DFT results

- monoclinic CuSbS₂ (space group C2/c, no. 15), (110) surface plane, d_slab = 9.8 Å: SOGGA (remark: doubtful: it includes the strain energy of another functional's geometry) specific surface energy 0.0 J/m^2
- orthorhombic GaInAs₂ (space group Pmc2₁, no. 26), (110) surface plane, d_slab = 10.7 Å: optB88-vdW (remark: doubtful: it includes the strain energy of another functional's geometry) specific surface energy 0.6 J/m^2
- monoclinic Pb₃SSeTe (space group C2/m, no. 12), (110) surface plane, d_slab = 12.4 Å: HSE06 specific surface energy 0.2 J/m^2
- orthorhombic Sr₂PdAuIn₄ (space group Amm2, no. 38), (010) surface plane, d_slab = 9.1 Å: r²SCAN specific surface energy 0.9 J/m^2
- monoclinic Ni₇In₃ (space group C2/m, no. 12), (010) surface plane, d_slab = 7.6 Å: BLYP (remark: doubtful: it includes the strain energy of another functional's geometry) specific surface energy 1.0 J/m^2
- orthorhombic PbSnS₂ (space group Pmmn, no. 59), (100) surface plane, d_slab = 8.2 Å: PET-MAD-S 1.6 (machine-learned potential) specific surface energy 0.2 J/m^2
- orthorhombic Sr₂SiO₄ (space group Fddd, no. 70), (010) surface plane, d_slab = 10.2 Å: HSE06 specific surface energy 1.1 J/m^2
- Ca2CuGe2 (space group C2/m), (010) surface, 6.5 Å film: HSE06 (remark: doubtful: it includes the strain energy of another functional's geometry) specific surface energy 1.1 J/m^2
- tetragonal Pt₂AuZn₃ (space group P4/mmm, no. 123), (110) surface plane, d_slab = 4.0 Å: r²SCAN+SOC (remark: doubtful: it includes the strain energy of another functional's geometry) specific surface energy 1.5 J/m^2
- pyrite-type GeN2 (space group Pa-3), (001) surface, 9.4 Å film: HSE06 specific surface energy 1.8 J/m^2
- trigonal PdNiIn₃ (space group P3̄m1, no. 164), (101̄0) surface plane, d_slab = 11.5 Å: HSE06 (remark: doubtful: it includes the strain energy of another functional's geometry) specific surface energy 1.2 J/m^2
- tetragonal InGa₄Sb₅ (space group I4̄, no. 82), (100) surface plane, d_slab = 9.8 Å: MACE-MPA-0 (machine-learned potential) specific surface energy 0.6 J/m^2
- monoclinic InGaAl₂O₆ (space group C2/c, no. 15), (001) surface plane, d_slab = 5.2 Å: r²SCAN+D3(BJ) specific surface energy 1.4 J/m^2
- HfAgGe2 (space group P4/nmm), (100) surface, 3.8 Å film: PET-MAD-S 1.6 (machine-learned potential) specific surface energy 1.3 J/m^2
- CaZn3Ge2 (space group C2/m), (100) surface, 7.2 Å film: r²SCAN+rVV10 specific surface energy 1.0 J/m^2
- trigonal Pd₂TeSe₆ (space group P3̄1m, no. 162), (112̄0) surface plane, d_slab = 10.1 Å: SevenNet-l3i5 (machine-learned potential) specific surface energy 0.0 J/m^2